Simulation summary

The (100) face of CaZn3Ge2 (calcium zinc germanide) (C2/m) (21.5 Å film) was studied in r2SCAN, where its calculated Eg equals 0.00 eV. Within N12-SX, the (110) face of KLiZnTe2 (potassium lithium zinc telluride) (C2/m) (8.3 Å film) is found to have a VBM depth below vacuum of 4.85 eV. The (001) face of Co-Al compound CoAl (P2_13) (9.1 Å film) was studied in EAM (force field), where its surface energy per unit area equals 2.63 J m⁻². Within r2SCAN, a neutral Sn antisite on the Sc site (SnSc) in Sc-Co-Cu-Sn compound ScCoCuSn (F-43m) (32-atom cell) (remark: doubtful: the cells may differ in a second way, such as a distortion that only some of them made, so their differences needn't come from the stated change) is found to have an average DOS within approximately ±0.4 eV of the Fermi level of 0.625 states/eV per atom. As3Hf8Ni4P (Cm) was studied in HSE06, where its enthalpy of formation equals -0.92 eV atom⁻¹. The (110) surface of Ti2CrAg (P4/mmm) (4.3 Å film) was studied in PBEsol, where its average DOS within approximately ±0.2 eV of the Fermi level equals 1.066 states/eV per atom. Within PBEsol+DMFT, substitutional Fe on the Cu site (FeCu) in Pd-Cu-In compound Pd2CuIn (P4/mmm) (1 in 8) is found to have a long-time d-shell moment in the paramagnet (maximum over sites) of 2.814 Bohr magnetons and a largest unscreened (instantaneous) d-shell local moment of 2.905 Bohr magnetons. Within HSE06, CsLaSeTe (R3m) is found to have a lattice constant a of 4.610 angstrom, a unit-cell parameter c of 25.95 angstrom, a density of 4.990 g/cm3, a nearest-neighbor distance averaged over all atoms of 3.269 angstrom and an average distance from Se to its 3 nearest neighbors of 3.059 angstrom. Within HSE12s, a neutral vacancy on the N sublattice (VN) in Sr4Au2N (strontium gold nitride) (I4/mmm) (35-atom cell) is found to have an average DOS within approximately ±0.4 eV of the Fermi level of 0.409 states/eV per atom. the Zr-Ag compound ZrAg4 (C2/m) was studied in SevenNet-l3i5 (machine-learned potential), where its average volume per atom equals 18.8 Å3/atom. Within OFR2, the V-Cr-Fe compound V6CrFe (P4/mmm) is found to have an average DOS within approximately ±0.4 eV of the Fermi level of 1.097 states/eV per atom. Within HSE06, the Cs-K-Cd-Pb compound Cs7KCd4Pb4 (P1) (far pair) is found to have a calculated maximum gap around the Fermi energy of 0.499 eV, a calculated electronic gap between occupied and empty levels of 0.499 eV and a pair interaction energy E_int (negative values indicate attraction) of -0.012 eV. The (11-20) face of Cs2PtF6 (cesium platinum fluoride) (P-3m1) (6.2 Å film) was studied in TM (remark: doubtful: it includes the strain energy of another functional's geometry), where its surface energy per unit area equals 0.33 J m⁻². Cd4MgS2Te3 (R3m) was studied in r2SCAN, where its enthalpy of formation equals -0.73 eV atom⁻¹. A neutral vacancy on the Se sublattice (VSe) (next to 2 Cd, 1 Mg and 1 Zn) in Mg3Cd3Zn2Se8 (magnesium cadmium zinc selenide) (P-4) (32-atom cell) was studied in r2SCAN, where its avg. 1NN radial relaxation around the defect (+ outward, − inward) equals -0.189 angstrom and its largest displacement magnitude among host-lattice atoms equals 0.811 angstrom. Within PBEsol, the Ca-Ir-Pt compound Ca4IrPt (C2/c) is found to have an average DOS within approximately ±0.4 eV of the Fermi level of 0.439 states/eV per atom.